DFT results

formula; space group; system; functional; remark; result
Cu16OsSi7O24; Pm, no. 6; -; B3LYP; -; atomic volume 13.8 Å3/atom
(041) Sc2W5B7 surface; Cmcm, no. 63; -; r²SCAN; -; surface energy 3.27 J m⁻²
Na2CoTeO6; R3, no. 146; -; r²SCAN+U; -; "theoretical density 4.63 g/cm3; formation energy with respect to competing phases 19 meV/atom"
alpha-lithium nitridoborate; -; -; evGW0 from r²SCAN; -; evGW0 direct band gap 6.46 eV
Cs3Nb8O12; I4/mmm, no. 139; -; r²SCAN; the magnetic order is undecided; total magnetic moment per atom 0.02 μ_B/atom
KPd2Ge; P63/mmc; -; r²SCAN; -; heat of formation -0.36 eV atom⁻¹
MgBe3Po2Te2; P3m1, no. 156; H_i; r²SCAN+rVV10, against HSE06's band edges; -; "deepest defect energy level (above the VBM or below the CBM, whichever is closer) 0.10 eV; donor ionisation energy (E_C − E_D) 1.50 eV; acceptor charge transition level referenced to the VBM 0.10 eV; E_f(H_i⁺, E_F = E_VBM) 1.23 eV"
(110) TiTe4 surface; P4/mcc, no. 124; -; r²SCAN+rVV10; -; surface energy 0.30 J m⁻²